According to LDA, MnAl in Pm-3m (+2.4% biaxial strain in the (001) plane, other dimensions held) has a magnetic moment of 0.91 μB per atom.
At the r²SCAN level, MgZnSe<sub>2</sub> in P-6m2 shows a volume of 23.5 Å³ per atom.
At the HISS level, UBi2O6 in P-3m1 (+1% biaxial strain in the (0001) plane) shows a calculated band gap of 3.31 eV.
According to SevenNet-0 (machine-learned potential), AuCu3-type UPb3 in Pm-3m has a shear modulus (Hill average) of 14.71 GPa, a Young's modulus (Hill average) of 40.78 GPa, a Poisson's ratio (Hill average) of 0.386, a longitudinal speed of sound in a polycrystal of 2.507 km/s, a transverse speed of sound in a polycrystal of 1.081 km/s and an elastic Debye temperature of 119.3 K.
At the vdW-DF-cx level, Cs<sub>2</sub>TeCl<sub>4</sub>Br<sub>2</sub> in I4/mmm shows a formation energy of -1.57 eV per atom.
According to DD-r2SCANH, NaCaScF<sub>6</sub> in P3 has a calculated smallest direct gap of 11.90 eV.
According to GGA-PBEsol, Cu2AlBS4 in Aem2 has an onset of strong absorption (10 per μm) of 2.330 eV, a reflectance at 589 nm of 31.71 %, a refractive index at 589 nm of 3.567, an extinction coefficient at 589 nm of 0.192, a refractive index at 193 nm of 2.747 and an extinction coefficient at 193 nm of 2.065.
At the optB88-vdW level, Ba2Ca2Hg4BiSb3 in Cm shows a calculated band gap of 0.00 eV.
According to PET-OMat-S (machine-learned potential), Rh<sub>3</sub>Co in P6<sub>3</sub>/mmc has a formation energy of 0.04 eV per atom.
At the AM05 level, Na<sub>6</sub>CdSn<sub>2</sub> in C2/m ((100) in-plane biaxial strain of -1%) shows a density of states within about 0.2 eV of the Fermi level of 0.159 states/eV per atom.
At the HSE level, Cu<sub>2</sub>Ge<sub>2</sub>SSe<sub>3</sub> in Cmmm shows a calculated band gap of 0.00 eV.
At the HSE level, WPt<sub>3</sub>Se<sub>8</sub> in C2/m shows a calculated band gap of 0.00 eV.
At the EAM (force field) level, NiCuAl<sub>4</sub> in P3m1 (remark: doubtful: it relaxed to a cell whose proportions differ from the given one's by over 8%) shows a volume of 15.0 Å³ per atom.
According to HSE, AuAgO<sub>2</sub> in R-3m (fixed ScAgO<sub>2</sub> cell) has a calculated band gap of 0.00 eV.
According to r²SCAN, GdCuSTe in R-3m (uniaxial [0001] strain of +1%) has a magnetic moment of 1.75 μB per atom.
At the Hartree-Fock level, LaAlTeSe in Pm shows a calculated smallest direct gap of 5.846 eV.